gaseous Fe(acac)3, name: tris(acetylacetonato)iron
functional: B2GP-PLYP-D3(BJ)//ωB97X-D3(BJ)
remark: not checked against measurements; a ground state's spin is unsure
adiabatic ionization potential: 7.45 eV

gaseous Cu(Me-amd)2, name: bis(N,N'-dimethylacetamidinato)copper
functional: ωB97M-V//ωB97X-D3(BJ)
remark: not checked against measurements; a ground state's spin is unsure
adiabatic ionization potential: 6.83 eV

gaseous NbF4(OiPr), name: tetrafluoro(isopropoxo)niobium
functional: ωB97M-V//ωB97X-D3(BJ)
remark: not checked against measurements; the ion is at best metastable
adiabatic ionization potential: 10.15 eV

gaseous Nb(iPr)F3, name: trifluoro(isopropyl)niobium
functional: ωB97M-V//ωB97X-D3(BJ)
remark: not checked against measurements
adiabatic ionization potential: 7.14 eV

gaseous AsCl(NiPr2), name: chloro(diisopropylamido)arsenic
functional: ωB97M-V//ωB97X-D3(BJ)
remark: not checked against measurements
adiabatic ionization potential: 6.58 eV

gaseous GaCl(NMe2), name: chloro(dimethylamido)gallium
functional: PBE0-D3(BJ)//ωB97X-D3(BJ)
remark: not checked against measurements; the ion is at best metastable
adiabatic ionization potential: 7.24 eV

gaseous SeMe(NEt2), name: (diethylamido)(methyl)selenium
functional: ωB97M-V//ωB97X-D3(BJ)
remark: not checked against measurements; the ion is at best metastable
adiabatic ionization potential: 7.15 eV